We ran r²SCAN on BiSbTe2S (space group R3m) and found that its bulk modulus B_0 is 21 GPa. When Nd5Mg2 (space group C2/c) is calculated with r2SCAN+rVV10, the bulk modulus B_0 is 35 GPa. We ran r2SCAN+U on CuNiMnO4 (space group P4_322) and found that its bulk modulus B_0 is 183 GPa. We ran PBEsol on Rb3In2Sb2 (space group Immm) and found that its bulk modulus B_0 is 18 GPa.